[r2SCAN+rVV10 with HSE06 band edges] chalcopyrite ZnSiSb2, point defect Li_Zn, at the chemical potential limit most favorable to the defect: defect formation energy of the 0 charge state for E_F at the valence band edge = 1.08 eV, defect formation energy of the -1 charge state for E_F at the valence band edge = 1.10 eV
[HSE06 hybrid DFT] Sr4SnO6 (space group R-3c), (10-11) surface, ending in Sr over O, from the bulk band edges: electron affinity = 0.7 eV
[r2SCAN meta-GGA] SrBi6O4(PO4)4 (space group P-1, No. 2), point defect V_O^0, 2i site at (0.32, 0.91, 0.9), O-rich conditions: unrelaxed E_form = 4.36 eV, Δμ_tot = 0.0 μB
[r2SCAN meta-GGA] α-PbO2-type GeO2 (space group Pbcn), neutral O vacancy, O-rich: formation enthalpy = 4.9 eV
[DD-RSH-CAM] C-type yttrium oxide, point defect K_Y, 8a (0, 0, 0) (remark: further charges may be stable): zero-phonon energy for electron capture at a centre of charge -1 = 4.58 eV, relaxation energy E_rel (electron capture, initial charge -1) = 1.35 eV, average vibrational quantum for electron capture by a centre of charge -1 = 48 meV, lower bound on the HR factor for electron capture at charge -1 = 27.9, classical energy barrier to non-radiative electron capture by the defect in charge state -1 = 1.94 eV, E_em (radiative e⁻ capture, initial charge -1) = 3.23 eV
[r2SCAN meta-GGA] Pt2Al (001) (space group Pnma, No. 62), terminated by Pt over Al: surface energy σ = 1.8 J m⁻²
[r2SCAN+rVV10] CdZn4Te4S (space group Imm2, No. 44), point defect V_S^0, at the S-rich extreme: formation enthalpy = 3.4 eV
[r2SCAN with HSE06 band edges] In3PO4 (space group P63, No. 173), point defect H_i, at the chemical potential limit most favorable to the defect: defect formation energy of the +1 charge state for E_F at the valence band edge = 1.04 eV, defect formation energy of the 0 charge state for E_F at the valence band edge = 1.68 eV, defect formation energy of the -1 charge state for E_F at the valence band edge = 2.08 eV
[r2SCAN+U] IrV3O9 (space group C2/c), (10-1) surface, ending in O over O, from the bulk band edges: electron affinity = 6.3 eV
[HSE06 hybrid DFT] luzonite-type InGa3P4 (space group P-43m, No. 215), point defect Mg_In: (1-/0) acceptor level above the valence band = 0.06 eV, (1-/0) acceptor level below the conduction band = 1.99 eV
[r2SCAN with HSE06 band edges] Ba2BN2F (space group Pnma), C on N's site, site 4c at 0.31 0.25 0.74: unpaired electron count at charge +1 = 2, unpaired electron count at charge 0 = 1, unpaired electron count at charge -1 = 0.00
[HSE06 hybrid DFT] reidite (zirconium silicate) (space group I41/a, No. 88), point defect Si_Zr: (2+/3+) triple donor level above the valence band = 0.78 eV, (2+/3+) triple donor level below the conduction band = 5.19 eV, (0/2+) transition level above the valence band = 1.67 eV, (0/2+) transition level below the conduction band = 4.31 eV, (1-/0) acceptor level above the valence band = 4.45 eV, (1-/0) acceptor level below the conduction band = 1.53 eV
[r2SCAN with HSE06 band edges] Ba4AgAuO6 (space group Cmcm), Au vacancy, in the growth that favours it most: formation energy ΔE_f with the Fermi level at the center of the bandgap = 1.91 eV
[r2SCAN with HSE06 band edges] MoFe2P12 (space group Pbcn, No. 60), point defect S_P, 8d site (0.2, 0.03, 0.5), growth conditions most favorable to the defect (remark: further charges may be stable): formation energy ΔE_f with the Fermi level at the center of the bandgap = 0.59 eV
[HSE06 hybrid DFT] CaAs2O6 (space group P-31m, No. 162), point defect W_As: (0/1+) donor level above the valence band = 3.50 eV, (0/1+) donor level below the conduction band = 2.21 eV
[r2SCAN meta-GGA] LaPtGe (112) (space group I41md, No. 109), terminated by Ge over La: work function Φ = 3.8 eV
[r2SCAN with HSE06 band edges] anorthite (CAS2) (space group P-1, No. 2), point defect Li_Ca, crystallographic site 2i, (x, y, z) = (0.19, 0.08, 0.08) (remark: further charges may be stable): emission FWHM at room temperature for electron capture in charge state 0 = 0.88 eV
[r2SCAN with HSE06 band edges] Ga4SnO7 (space group Pmn21, No. 31), point defect In_Sn: free-to-bound emission linewidth at room temperature (hole capture in charge state -1) = 0.59 eV
[r2SCAN+rVV10] Hf3TiS8 (space group R-3m, No. 166): electron affinity (EA) of a single layer = 5.53 eV, geometric thickness of one layer (without vdW radii) = 2.91 Å, layer strain upon isolation from the bulk = 0.0 %, layer-to-layer distance in the crystal = 5.99 Å, minimum interatomic separation between neighbouring layers = 3.70 Å
[r2SCAN meta-GGA] Y2CoRu3 (space group R-3m), (0001) surface, ending in Y over 3 Ru: work function Φ = 2.0 eV
[r2SCAN with HSE06 band edges] stannite CuZn2InSe4, point defect Al_Zn, at the chemical potential limit most favorable to the defect: formation energy ΔE_f with the Fermi level at the center of the bandgap = 0.09 eV
[r2SCAN with HSE06 band edges] Y2WO6 (yttrium oxytungstate) (space group P212121, No. 19), point defect Cl_O, 4a (0.18, 0.64, 0.82): unpaired electron count at charge +1 = 0.00, unpaired electron count at charge 0 = 1
[r2SCAN+rVV10 with HSE06 band edges] CsTmZnSe3 (space group Cmcm, No. 63), point defect N_Se, 4c site at fractional coordinates (0, 0.95, 0.25), growth optimized for forming this defect (remark: further charges may be stable): formation energy ΔE_f with the Fermi level at the center of the bandgap = 1.20 eV
[r2SCAN+rVV10 with HSE06 band edges] Mg4CdSe5 (space group P3m1), Se vacancy, site 1a at 0 0 0.72: zero-phonon line for hole capture in charge state +1 = 1.35 eV, Franck–Condon shift for hole capture at charge +1 = 0.51 eV, mean energy of the phonons coupled to hole capture by a centre of charge +1 = 11 meV, HR factor S, lower limit (h⁺ capture, charge state +1) = 46.6, classical hole capture barrier (q = +1) = 0.34 eV, PL band maximum ħω_max for radiative capture of a VBM hole in charge state +1 = 0.84 eV
[HSE06 hybrid DFT] Ge (germanium), C_Ge–Ga_Ge center: complex binding energy (C_Ge^0 + Ga_Ge^1- ⇌ (C_Ge–Ga_Ge)^1-, energy released on pairing) = 0.33 eV
[r2SCAN meta-GGA] theta-CuAl2 (space group I4/mcm), (110) surface, ending in 2 Al over Al and, on the other side, ending in Al over 2 Cu: average surface formation energy = 1.17 J m⁻², average tensile surface stress (τ_11 + τ_22)/2 = 0.9 N/m
[r2SCAN meta-GGA] B2 ZrZn (111), terminated by half a layer of Zn over Zr: Δz of surface Zn (positive away from the slab center) = -0.23 Å
[r2SCAN meta-GGA] wurtzite boron phosphide (11-20), terminated by BP over BP: onset of empty surface states below the bulk CB edge = 0.57 eV, half the trace of the surface stress tensor (tensile positive) = -0.9 N/m
[r2SCAN meta-GGA] Al2.5Ir1.5C3 (space group R-3m, No. 166), random substitutional alloy (remark: The cell didn't keep the structure that is given, since its atoms lie 0.32 Å (rms) from their sites, so its values are those of a distorted form): formation energy = 0.3 eV per atom
[r2SCAN meta-GGA] C (space group Fd-3m), vacancy of C next to interstitial H (remark: v_C–H_i(-3) may not be converged): (3-/2-) triple acceptor level above the valence band = 4.73 eV
[r2SCAN+rVV10 with HSE06 band edges] K3AlP2 (space group P-1, No. 2), point defect V_K, 2i site at (0.33, 0.62, 0.48), under the growth conditions most favorable for the defect (remark: further charges may be stable): defect formation energy of the -1 charge state for E_F at the valence band edge = 1.18 eV
[HSE06 hybrid DFT] (Ba0.125Sr0.875)2SiO4 (space group Pnma, No. 62), random substitutional alloy (remark: The cell didn't keep the structure that is given, since the atoms of one kind of site moved 0.35 Å together, so its values are those of a distorted form): computed electronic band gap E_g with SOC included = 6.32 eV